Simulation summary

1. tetragonal Li2PdGe2 [#141]: PBEsol square-wire resistivity ρ (w = 8 nm, T = 300 K) 25.9 μΩ·cm
2. orthorhombic LaNi2Rh2Si [#65]: PBEsol square-wire resistivity ρ (w = 8 nm, T = 300 K) 23.1 μΩ·cm